Simulation summary

Formula  Space group  System  Method  Remark  Result
Ti2NbRu6Al3 (10-10)  P-3m1  t_film = 11.1 Å  optPBE-vdW  doubtful: it includes the strain energy of another functional's geometry  surface energy γ 2.6 J m-2
Mg2RhAl4Ge2  C2/m  Sn-for-Al substitution (Sn_Al), 1-in-16 replacement  DFT-PBEsol  -  N(E) within ~0.4 eV of EF 0.278 states/eV per atom
UFe4Al8  C2/m  Cd substituting for Al (12-fold site), 1 in 16  DFT-HSE06  -  N(E) within ~0.4 eV of EF 0.327 states/eV per atom; spin polarisation near the Fermi level -16.08 %; total spin magnetic moment of the cell 21.99 μB; maximum site-projected spin moment 2.619 μB
SrCu  -  (11-20) film, about 8 Å thick  DFT (LDA)  -  work function Φ 3.1 eV
Pd5AuIn2  I4/mmm  -  DFT-r2SCAN  doubtful  N(E) within ~0.4 eV of EF 0.446 states/eV per atom
ScAgSe2 (010)  P212121  t_film = 9.8 Å  optPBE-vdW  -  calculated minimum direct band gap 1.371 eV
LaAuS2  R-3m  Cd-for-Au substitution (Cd_Au), 1-in-7 replacement  DFT-HSE06  -  calculated largest eigenvalue gap in the neighborhood of the Fermi level 1.722 eV; calculated ε(lowest unoccupied) − ε(highest occupied) 0.750 eV; total spin magnetic moment of the cell 1 μB; maximum site-projected spin moment 0.164 μB
Zr2Ge  P31m  neutral vacant Ge site (Va_Ge) (site 2 of 2), Ge-rich case, periodic cell with 27 atoms  DFT-PBEsol  -  ΔEf 4.0 eV
SrAl2Te4  Cccm  neutral vacant Te site (Va_Te) (site 2 of 2), cell size N_atoms = 28  DFT-HSE06  -  calculated largest eigenvalue gap in the neighborhood of the Fermi level 1.596 eV; calculated ε(lowest unoccupied) − ε(highest occupied) 1.596 eV
CoGaB2O6  R-3  -  DFT-HSE06  -  calculated largest eigenvalue gap in the neighborhood of the Fermi level 4.277 eV; calculated ε(lowest unoccupied) − ε(highest occupied) 4.277 eV
Se2S  P21  As-for-Se substitution (As_Se) (site 2 of 2), 1-in-24 replacement  r2SCAN+rVV10  doubtful: it includes the strain energy of another functional's geometry  energy of substitution 0.6 eV
Ca5InGa2  Fmmm  neutral Ca on the Ga site (Ca_Ga), 32-atom cell, chemical potentials of the pure elements  DFT-HSE06  doubtful: it includes the strain energy of another functional's geometry  ΔEf 2.1 eV
NiAu2Zn2 (001)  C2/m  t_film = 10.6 Å  DFT-PBEsol  -  surface energy γ 0.9 J m-2
Y2IrGa3  P63/mmc  (10-10) surface, 4.7 Å film  MACE-MPA-0 (machine-learned potential)  -  surface energy γ 1.0 J m-2
Fe5Rh  P-3m1  neutral Rh vacancy, 36-atom cell, Fe-rich  MS0  doubtful: it includes the strain energy of another functional's geometry  ΔEf 2.1 eV
SrW4O12  Im-3m  -  optB88-vdW  -  N(E) within ~0.4 eV of EF 0.142 states/eV per atom
Ba2SbSnP (100)  P21/m  t_film = 14.7 Å  N12-SX  -  ionization potential 2.8 eV
CoCrP2 (001)  P21/m  t_film = 5.8 Å  DFT (LDA)  -  calculated Eg 0.0 eV
Ag4Au2Cu  Immm  -  DFT-PBEsol  -  N(E) within ~0.4 eV of EF 0.263 states/eV per atom; G_VRH 33.54 GPa; E_VRH 93.17 GPa; ω_max(Γ) of the simulation cell 185.3 1/cm; Poisson's ratio νH in the Hill approximation 0.389; polycrystalline P-wave velocity 3.748 km/s
Ti2PtPd  Cmmm  neutral Pt on the Ti site (Pt_Ti), cell size N_atoms = 32  DFT-HSE06  -  N(E) within ~0.4 eV of EF 0.775 states/eV per atom
PdSi3P2  P1  As-for-Si substitution (As_Si) (site 6 of 6), 1-in-18 replacement  TM  -  energy of substitution 1.0 eV
Zr3TaS8  R-3m  -  EV93  -  N(E) within ~0.4 eV of EF 0.334 states/eV per atom
CaRh2Ge2  I4/mmm  (100) surface, 8.2 Å film  DFT-r2SCAN  -  nearest-neighbor distance averaged over all atoms 2.549 Å; film thickness t from the outermost nuclear positions 6.473 Å; closest atom–atom distance 2.395 Å
Mg2PtGaO6  R3  neutral Ga on the Pt site (Ga_Pt), cell size N_atoms = 40  DFT-HSE06  doubtful: the average over energy may be far from the value at the Fermi level itself, and can even change the other way  N(E) within ~0.4 eV of EF 0.237 states/eV per atom
HfZrMoRh  P4mm  Ag-for-Rh substitution (Ag_Rh), 1-in-8 replacement  r2SCAN+D3(BJ)-ATM+SOC  -  N(E) within ~0.4 eV of EF 0.742 states/eV per atom
BaRuIrAs2 (100)  I-4m2  t_film = 8.2 Å  HISS  -  calculated Eg 0.0 eV
In3AsSb2 (010)  C2/m  t_film = 8.9 Å  DFT-r2SCAN  -  N(E) within ~0.2 eV of EF 0.429 states/eV per atom
ZrTiSn (100)  I4/mmm  t_film = 4.0 Å  PET-OMat-S (machine-learned potential)  -  surface energy γ 1.6 J m-2
Bi2Sb2Se3Te3  -  neutral Sb on the Te site (Sb_Te) (3-fold site) in a sheet, cell size N_atoms = 20  HISS  doubtful: the cells may differ in a second way, such as a distortion that only some of them made, so their differences needn't come from the stated change  calculated largest eigenvalue gap in the neighborhood of the Fermi level 0.535 eV; calculated ε(lowest unoccupied) − ε(highest occupied) 0.398 eV
Y2Pt3CuGe4  C222  Ir-for-Pt substitution (Ir_Pt) (4-fold site), 1-in-9 replacement  DFT-r2SCAN  -  energy of substitution 0.6 eV
Ti4TaN4  I4/m  neutral Ti vacancy, 36-atom cell  DFT-PBEsol  -  N(E) within ~0.4 eV of EF 0.439 states/eV per atom
W2SSe2Te  P3m1  -  r2SCAN+D3(BJ)  -  calculated largest eigenvalue gap in the neighborhood of the Fermi level 0.624 eV; calculated ε(lowest unoccupied) − ε(highest occupied) 0.624 eV